Calculated properties

According to DFT (PBEsol), the Hf-Co-Al-In compound Hf3Co6AlIn2 (space group Immm) has an energy relative to the composition-weighted average of HfCo2Al and HfCo2In in their Fm-3m forms of 1.751 meV atom⁻¹, a ν_VRH of 0.287, a longitudinal sound velocity vl (polycrystalline) of 5.134 km/s, a transverse wave speed cT in a polycrystalline solid of 2.804 km/s and a ΘD (elastic) of 385.0 K.